Calculated properties

crystal & system & method & remark & result \\
\hline
amorphous In-Zn-O with In:Zn = 5:1 & mean spectrum of 8 random O atoms, non-defective cell, melt-quench realization 5, spectrum broadened by 1 eV, photon energies calibrated using the experimental ZnO peak & r2SCAN with a full core hole & not checked against measurements; a learned potential made the glass & cross section at the 1st of 2 maxima in the O K-edge NEXAFS spectrum 0.95 Mb; O K-edge absorption cross section at the 2nd of 2 peaks 0.65 Mb \\
amorphous mixed oxide of indium, gallium and zinc in the atomic proportions 2:1:3 & O atom (neighbours Ga at 1.93 Å (which has 4 O), Zn at 1.97 Å (4 O), Ga at 2.01 Å (5 O), Zn at 2.19 Å (5 O)), non-defective cell, melt-quench realization 2, spectrum broadened by 1 eV, photon energies calibrated using the experimental ZnO peak & r2SCAN with half a core hole & not checked against measurements; a learned potential made the glass & cross section at the 1st of 2 maxima in the O K-edge NEXAFS spectrum 1.73 Mb; O K-edge absorption cross section at the 2nd of 2 peaks 0.91 Mb \\
amorphous In-Zn-O with In:Zn = 2:1 & mean spectrum of 8 random O atoms, non-defective cell, melt-quench realization 8, spectrum broadened by 1 eV, photon energies calibrated using the experimental ZnO peak & LAK with a full core hole on r2SCAN geometries & not checked against measurements; a learned potential made the glass & cross section at the 1st of 2 maxima in the O K-edge NEXAFS spectrum 0.83 Mb; O K-edge absorption cross section at the 2nd of 2 peaks 0.74 Mb \\
amorphous In-Ga-O with In:Ga = 1:5 & O atom (neighbours Ga at 1.87 Å (which has 4 O), Ga at 2.06 Å (5 O), In at 2.12 Å (6 O)), non-defective cell, melt-quench realization 4, spectrum broadened by 1 eV, photon energies calibrated using the experimental ZnO peak & LAK with a full core hole on r2SCAN geometries & not checked against measurements; a learned potential made the glass & cross section at the 1st of 3 maxima in the O K-edge NEXAFS spectrum 1.13 Mb; O K-edge absorption cross section at the 2nd of 3 peaks 0.63 Mb; σ$_{peak}$ (O K-edge XAS, peak 3 of 3) 0.75 Mb \\
amorphous mixed oxide of indium, gallium and zinc in the atomic proportions 2:3:1 & O atom (neighbours Ga at 1.83 Å (which has 4 O), In at 2.07 Å (6 O), In at 2.19 Å (5 O)), non-defective cell, melt-quench realization 6, spectrum broadened by 1 eV, photon energies calibrated using the experimental ZnO peak & r2SCAN with a full core hole & not checked against measurements; a learned potential made the glass & cross section at the 1st of 5 maxima in the O K-edge NEXAFS spectrum 1.05 Mb; O K-edge absorption cross section at the 2nd of 5 peaks 0.97 Mb; σ$_{peak}$ (O K-edge XAS, peak 3 of 5) 0.73 Mb; σ$_{abs}$ at the 4th of 5 O K-edge maxima 0.54 Mb; σ$_{abs}$ at the 5th of 5 O K-edge maxima 0.50 Mb \\
amorphous In-Ga-O with In:Ga = 3:1 & O atom (neighbours Ga at 1.86 Å (which has 5 O), In at 2.15 Å (6 O), In at 2.15 Å (6 O), In at 2.27 Å (6 O)), non-defective cell, melt-quench realization 6, spectrum broadened by 1 eV, photon energies calibrated using the experimental ZnO peak & LAK with a full core hole on r2SCAN geometries & not checked against measurements; a learned potential made the glass & cross section at the 1st of 3 maxima in the O K-edge NEXAFS spectrum 1.13 Mb; O K-edge absorption cross section at the 2nd of 3 peaks 0.76 Mb; σ$_{peak}$ (O K-edge XAS, peak 3 of 3) 0.66 Mb \\
amorphous mixed oxide of indium, gallium and zinc in the atomic proportions 1:4:1 & O atom (neighbours Ga at 1.83 Å (which has 4 O), Ga at 1.99 Å (5 O), Zn at 2.09 Å (4 O); 3.23 Å from the defect) at an O vacancy (charge 0; the missing O was bonded to 2 Ga and 1 Zn; nearest metals Zn at 1.3 Å, Ga at 1.5 Å, Ga at 2.9 Å, Ga at 3.2 Å and Ga at 3.3 Å), broadened by 1 eV, energy scale aligned to the experimental peak of ZnO & r2SCAN with half a core hole & not checked against measurements; a learned potential made the glass & cross section at the 1st of 4 maxima in the O K-edge NEXAFS spectrum 1.32 Mb; O K-edge absorption cross section at the 2nd of 4 peaks 0.72 Mb; σ$_{peak}$ (O K-edge XAS, peak 3 of 4) 0.69 Mb; σ$_{abs}$ at the 4th of 4 O K-edge maxima 0.62 Mb \\
amorphous mixed oxide of indium, gallium and zinc in the atomic proportions 4:1:1 & O atom (of a hydroxyl; neighbours Zn at 2.12 Å (which has 5 O), In at 2.18 Å (5 O), In at 2.34 Å (6 O); H at 0.987 Å; 0.99 Å from the defect) at interstitial H (charge +1; as a hydroxyl; nearest metals In at 2.5 Å, Zn at 2.5 Å, In at 2.6 Å, In at 2.8 Å and In at 3.0 Å), broadened by 1 eV, energy scale aligned to the experimental peak of ZnO & LAK with a full core hole on r2SCAN geometries & not checked against measurements; a learned potential made the glass & cross section at the 1st of 2 maxima in the O K-edge NEXAFS spectrum 1.09 Mb; O K-edge absorption cross section at the 2nd of 2 peaks 1.47 Mb \\
amorphous In-Ga-Zn oxide (In:Ga:Zn = 3:1:1) & O atom (neighbours Ga at 1.82 Å (which has 4 O), Ga at 1.89 Å (5 O), In at 2.25 Å (6 O)), defect-free, quenched sample 7, 1 eV broadening, energy scale calibrated to ZnO's measured peak & LAK with a full core hole on r2SCAN geometries & not checked against measurements; a learned potential made the glass & cross section at the 1st of 3 maxima in the O K-edge NEXAFS spectrum 1.09 Mb; O K-edge absorption cross section at the 2nd of 3 peaks 0.75 Mb; σ$_{peak}$ (O K-edge XAS, peak 3 of 3) 0.74 Mb \\
amorphous In-Ga-Zn oxide (In:Ga:Zn = 2:1:2) & O atom (neighbours Zn at 1.95 Å (which has 4 O), Ga at 2.15 Å (5 O), In at 2.18 Å (6 O), In at 2.24 Å (6 O); 3.5 Å from the defect) at an O vacancy (charge 0; the missing O was bonded to 2 Ga and 1 Zn; nearest metals Ga at 1.3 Å, Zn at 1.9 Å, Ga at 2.7 Å, Zn at 2.8 Å and In at 3.4 Å), 1 eV broadening, energy scale calibrated to ZnO's measured peak & r2SCAN with a full core hole & not checked against measurements; a learned potential made the glass; includes a lasting rearrangement of the glass & cross section at the 1st of 3 maxima in the O K-edge NEXAFS spectrum 1.10 Mb; O K-edge absorption cross section at the 2nd of 3 peaks 0.75 Mb; σ$_{peak}$ (O K-edge XAS, peak 3 of 3) 0.66 Mb \\
amorphous Ga-Zn-O with Ga:Zn = 5:1 & O atom (neighbours Ga at 1.84 Å (which has 4 O), Ga at 1.88 Å (5 O), Ga at 1.93 Å (5 O)), non-defective cell, melt-quench realization 8, spectrum broadened by 1 eV, photon energies calibrated using the experimental ZnO peak & LAK with a full core hole on r2SCAN geometries & not checked against measurements; a learned potential made the glass & cross section at the 1st of 2 maxima in the O K-edge NEXAFS spectrum 1.08 Mb; O K-edge absorption cross section at the 2nd of 2 peaks 0.88 Mb \\
amorphous In-Ga-Zn oxide (In:Ga:Zn = 3:1:2) & O atom (neighbours Zn at 1.98 Å (which has 4 O), Zn at 1.99 Å (5 O), In at 2.12 Å (6 O), In at 2.26 Å (5 O)), defect-free, quenched sample 6, 1 eV broadening, energy scale calibrated to ZnO's measured peak & r2SCAN with a full core hole & not checked against measurements; a learned potential made the glass & cross section at the 1st of 3 maxima in the O K-edge NEXAFS spectrum 1.15 Mb; O K-edge absorption cross section at the 2nd of 3 peaks 0.76 Mb; σ$_{peak}$ (O K-edge XAS, peak 3 of 3) 0.36 Mb \\
amorphous mixed oxide of indium, gallium and zinc in the atomic proportions 5:1:6 & O atom (neighbours Zn at 1.86 Å (which has 4 O), Zn at 1.88 Å (4 O), In at 2.03 Å (4 O)), non-defective cell, melt-quench realization 5, spectrum broadened by 1 eV, photon energies calibrated using the experimental ZnO peak & LAK with a full core hole on r2SCAN geometries & not checked against measurements; a learned potential made the glass & cross section at the 1st of 3 maxima in the O K-edge NEXAFS spectrum 0.71 Mb; O K-edge absorption cross section at the 2nd of 3 peaks 0.87 Mb; σ$_{peak}$ (O K-edge XAS, peak 3 of 3) 0.98 Mb \\
InGaZnO$_{4}$ quenched into the amorphous state at 270 K ps⁻¹ & mean spectrum of 8 random O atoms, non-defective cell, melt-quench realization 8, spectrum broadened by 1 eV, photon energies calibrated using the experimental ZnO peak & LAK with a full core hole on r2SCAN geometries & not checked against measurements; a learned potential made the glass & cross section at the 1st of 2 maxima in the O K-edge NEXAFS spectrum 0.94 Mb; O K-edge absorption cross section at the 2nd of 2 peaks 0.72 Mb \\
amorphous mixed oxide of indium, gallium and zinc in the atomic proportions 3:2:1 & O atom (neighbours In at 2.01 Å (which has 5 O), In at 2.11 Å (5 O), In at 2.19 Å (5 O); 2.63 Å from the defect) at an O vacancy (charge +2; the missing O was bonded to 3 In and 1 Ga; nearest metals In at 2.3 Å, In at 2.4 Å, Ga at 2.4 Å, In at 2.5 Å and Ga at 3.7 Å), broadened by 1 eV, energy scale aligned to the experimental peak of ZnO & r2SCAN with a full core hole & not checked against measurements; a learned potential made the glass & cross section at the 1st of 4 maxima in the O K-edge NEXAFS spectrum 0.96 Mb; O K-edge absorption cross section at the 2nd of 4 peaks 0.71 Mb; σ$_{peak}$ (O K-edge XAS, peak 3 of 4) 0.71 Mb; σ$_{abs}$ at the 4th of 4 O K-edge maxima 0.36 Mb \\
amorphous Ga$_{2}$O$_{3}$ & O atom (neighbours Ga at 1.84 Å (which has 4 O), Ga at 1.99 Å (4 O), Ga at 2.03 Å (5 O)), non-defective cell, melt-quench realization 5, spectrum broadened by 1 eV, photon energies calibrated using the experimental ZnO peak & r2SCAN with half a core hole & not checked against measurements; a learned potential made the glass & cross section at the 1st of 2 maxima in the O K-edge NEXAFS spectrum 0.98 Mb; O K-edge absorption cross section at the 2nd of 2 peaks 1.27 Mb \\